Computed values

DFT (r2SCAN) gives substitutional Y on the Zr site in amorphous Cu50Zr50 (site average) (remark: not checked against measurements; a learned potential made the glass; only 1 site gave a value) an E_f of the substitutional defect relative to bulk Y and bulk Zr of 0.22 eV. r2SCAN+rVV10 predicts that the reaction O-AlMe(OiPr)* + N2H4 → O-Al(OiPr)(NHNH2)* + CH4 (co-reactant's ligand exchange; following O-H* + AlMe2(OiPr) → O-AlMe(OiPr)* + CH4; the grafted Al is bonded to one O and one OH of the surface) on low-cristobalite SiO2(101) carrying 4.9 single (Q³) SiOH groups per 100 Å² (1.63 nm² supercell) (remark: charges from the smooth valence density) has an AIM charge of the reacting Al atom in the transition structure of 2.46 e, an AIM charge of the reacting C atom in the transition structure of -0.58 e, an AIM charge of the reacting N atom in the transition structure of -1.06 e and an AIM charge of the reacting H atom in the transition structure of 0.33 e. DFT (r2SCAN) gives W_i in α-aluminum oxide [R-3c] (overall spin moment 1 μB when the defect charge is +5, 0 μB when it is +4) (remark: one charge is never the lowest (negative U); the same atoms are lower as another defect; it has rearranged away from the named sites; a lower electronic state was found; an unsure charge correction; one vibration describes it poorly; such values missed their lab check) a Huang–Rhys factor on the q = +5 potential energy surface, starting from the q = +4 structure of 38, an effective phonon energy at charge +5, +5/+4 configuration coordinate of 41 meV, a Huang–Rhys factor on the q = +4 potential energy surface, starting from the q = +5 structure of 32, an effective phonon energy at charge +4, +5/+4 configuration coordinate of 47 meV and a free-to-bound emission linewidth at 0 K (electron capture in charge state +5) of 0.53 eV. rev-vdW-DF2 gives the reaction Mo((CH3)3CN)2(N(CH3)2)2* → Mo((CH3)3CN)2(CH3NCH2)(N(CH3)2)* + H* on Mo(321) precovered with 5.4 Si per nm² (surface cell area 1.67 nm²) (remark: this method missed its lab check on clean surfaces' barriers; the clean surface's value is doubtful) a change in apparent activation energy relative to the clean surface, both measured from the gas phase of 1.85 eV. LAK on r2SCAN geometries predicts that a Ga atom (bonded to 5 O; to 6 O without the defect; 2.77 Å from the defect) at interstitial H (charge +1; as a hydroxyl; nearest metals Ga at 2.4 Å, Ga at 2.8 Å, Ga at 2.8 Å, Zn at 2.8 Å and Ga at 2.9 Å) in amorphous InGaZnO_x (In/Ga/Zn molar ratio 1/2/1) (remark: such values missed their lab check; a learned potential made the glass; includes a lasting rearrangement of the glass) has a C_Q (e²qQ/h) of ⁷¹Ga of 15.7 MHz. r2SCAN molecular dynamics predicts that one impact of a neutral 50 eV Ar atom on bare monoclinic HfO2(-111) (incident at 30° from the normal, on a line that passes 1.97 Å from O 1.0 Å below the top and 0.48 Å from Hf 1.5 Å below the top, slab at 0 K, depths below the host's highest atom, negative above it) (remark: one trajectory, not a mean) has a change in potential energy ΔU at t = 0.8 fs of -0.02 eV, a change in potential energy ΔU at t = 5 fs of -0.02 eV, a change in potential energy ΔU at t = 9.2 fs of 0.02 eV, a change in potential energy ΔU at t = 13.4 fs of 0.23 eV, a change in potential energy ΔU at t = 17.6 fs of 1.05 eV and a change in potential energy ΔU at t = 21.9 fs of 5.60 eV. r2SCAN+rVV10//rev-vdW-DF2 predicts that the reaction Rh(MeCp)* → Rh(cyclo[C(CH2)CHCHCHCH])* + H* on Rh(100) (remark: the same calculation in rev-vdW-DF2 missed its lab check; a ligand is bound by another atom than usual; an adsorbate's ring lies on the surface, and has nearly left its metal; the barrier may be too low, as DFT didn't follow the whole path) has an ETS − EIS, with the adsorbed reactant as initial state of 0.49 eV. B3LYP-D4/C-PCM with 12 explicit outer waters gives aqueous [MoOF(OH)3(H2O)]⁻ (octahedral, doublet) a d_avg(Mo–F) of 2.002 Å, a mean Mo–oxo bond distance of 1.696 Å, a mean Mo–OH bond distance of 1.994 Å, an average Mo–Ow bond distance of 2.380 Å, a number of solute–outer water hydrogen bonds with the solute as donor of 5 and a number of hydrogen bonds accepted from outer-sphere water molecules of 5. PBEsol with a finer k-mesh on r2SCAN+rVV10 geometries predicts that a short-circuited metal-insulator-metal stack (metal: Mo(110), insulator: wurtzite Al0.67Sc0.33N(0001)) (8 cation planes thick, ordered alloy with zigzag chains of the rarer cation, bcc Mo strained to fit the film, abrupt single-domain model, with 1/3 N added for each outermost cation at its top interface, polarized toward the top interface) (remark: the same calculation in HSE06 missed its lab check) has an electron injection barrier at the electrode from which the polarization points away of 0.82 eV, an electron Schottky barrier height with polarization pointing toward the interface of 1.30 eV, a φBp at the interface where P points from the electrode into the film of 2.05 eV and a hole SBH at the interface on the head side of the polarization vector of 1.56 eV. hybrid DFT (HSE06) predicts that a Si vacancy with added 3 H near the interface of pseudomorphic Si0.75Ge0.25 on Si(001) (3.4 Å deep in Si0.75Ge0.25, measured from interface 1) (remark: one site in one model; not checked against measurements) has a binding energy (positive if bound) relative to 3 separate atoms of interstitial H 8.3 Å into the Si0.75Ge0.25 (Fermi level at mid-gap of Si0.75Ge0.25) of 6.50 eV and a binding energy (positive if bound) relative to 3 separate atoms of interstitial H 8.3 Å into the Si0.75Ge0.25 (Fermi level at the CBM of Si0.75Ge0.25) of 4.51 eV. hybrid DFT (HSE06) gives the Mn_Ga-N_i complex in gallium(III) nitride (GaN) (charge state -1, S = 2, approximately Cs symmetry) a total spin population on the Ga atoms of 0.08 electrons, a total spin population on the Mn atoms of 3.96 electrons and a total spin population on the N atoms of -0.04 electrons. rev-vdW-DF2 gives O2 on Ru(10-15) precovered with 1.8 ethylbenzene molecules per nm² (1.69 nm² cell, PhEt: ethylbenzene) (remark: this method missed its lab check on clean surfaces; an adsorbed state may be short-lived; only a state on top of the layer, and a chemisorbed one may have been missed; it may split as it lands) an E_ads (negative if bound) of -0.30 eV. transition-state theory with Eckart tunneling on CCSD(T)//ωB97X-D3(BJ) gives the gas-phase reaction MoO2(NH2)Cl + NH3 → MoO2(NH2)2 + HCl (remark: the same calculation in ωB97M-V missed its lab check on rates; its basis overbinds saddles with such heavy atoms, so the barrier is probably too low) a base-10 logarithm of the limiting high-pressure rate constant k∞ in cm³ molecule⁻¹ s⁻¹ at 100 °C of -22.2, a base-10 logarithm of the limiting high-pressure rate constant k∞ in cm³ molecule⁻¹ s⁻¹ at 200 °C of -20.3, a base-10 logarithm of the limiting high-pressure rate constant k∞ in cm³ molecule⁻¹ s⁻¹ at 300 °C of -19.1 and a base-10 logarithm of the limiting high-pressure rate constant k∞ in cm³ molecule⁻¹ s⁻¹ at 400 °C of -18.1. rev-vdW-DF2 predicts that CH3OH* → CH3* + OH* on CO/Ir(111) (CO precoverage = 3.9 nm⁻²) (surface cell area 1.03 nm²) (remark: not checked against measurements) has a ΔEr (each adsorbed species calculated separately) of 0.11 eV. r2SCAN+rVV10 predicts that ZrO2 in the polar orthorhombic (Pca2₁) phase with anion-site N (3.12%) and compensating vacancies on 1.56% of the O sites ((111) film, in-plane strain +2% (biaxial), Zr32O61N2 cell, uniform P → −P with polar and spacer layers swapped) has a mean anion travel with respect to the cation sublattice of 0.498 Å and an average dynamical charge per anion along the switching path of -1.99 e. hybrid DFT (HSE06) predicts that the C_Ge-N_Ge complex in germanium (Ge) (at the measured lattice, charge 0, spin 1/2, about C3v symmetry, nucleus: Ge with 4 Ge at 2.44 to 2.50 Å, 3.88 Å from the atom with the most spin, mean of 6 alike) (remark: the isotropic part lacks core polarization) has an isotropic ⁷³Ge hyperfine constant of -3.63 MHz and a ⁷³Ge dipolar hyperfine constant T (A∥ = a_iso + 2T) of -0.47 MHz.